compound; space group; functional; ħω_p [eV]; RMS Fermi velocity [×10⁵ m/s]; ρλ [×10⁻¹⁶ Ω m²]; min. plasma freq. [eV]; maximum Drude plasma frequency [eV]; electrical resistivity times electron mean free path (ρ·λ) for transport along the best axis [×10⁻¹⁶ Ω m²]
Y3Nb3Ru10B4; Amm2, no. 38; r2SCAN; 3.25; 3.36; 17.2; 2.74; 3.92; 11.4
ScPtGa2; Cmcm, no. 63; r2SCAN; 4.25; 5.79; 16.6; 3.66; 4.99; 11.9
SrAg4In4; I4/m; r2SCAN; 4.73; 7.93; 18.4; 4.22; 5.61; 13.0
Sc6As5S; C2/m, no. 12; r2SCAN; 3.34; 6.82; 30.6; 3.29; 3.44; 28.5
FeNiB; Pnma, no. 62; r2SCAN; 3.48; 3.34; 18.3; 2.85; 3.95; 14.4
Sc4GeC2Bi; P-6m2; r2SCAN; 4.59; 6.48; 19.2; 1.17; 5.56; 13.4
Ni9InSb2; P4/mmm, no. 123; r2SCAN; 2.42; 2.83; 25.0; 2.03; 2.59; 21.9
Nb2CuC; P63/mmc; r2SCAN; 4.31; 3.95; 11.1; 3.85; 5.11; 8.94
Sr2Pt3; Cmce, no. 64; r2SCAN; 3.22; 5.93; 30.0; 2.15; 4.07; 19.9
MnTaSe4; P2/m, no. 10; r2SCAN+rVV10; 2.43; 3.93; 35.5; 1.17; 2.96; 24.3
Nb12PtAu3; Pmmm, no. 47; r2SCAN; 2.71; 1.81; 13.9; 2.54; 2.79; 13.3
Sr2TiPt4Sn3; P-4m2, no. 115; r2SCAN; 2.80; 3.85; 27.7; 1.01; 3.35; 19.7
MnNi5As; P4/mmm, no. 123; r2SCAN; 4.32; 3.58; 12.0; 4.06; 4.78; 10.5
Ba6Au2Zn; Fmmm; r2SCAN+rVV10; 3.18; 4.22; 21.7; 3.00; 3.49; 17.4
ZrRhGe; P-62m, no. 189; r2SCAN; 2.73; 5.64; 37.6; 0.91; 4.55; 13.7
Sc3Sn; Pmmn; r2SCAN; 1.59; 2.37; 49.5; 1.43; 1.83; 36.9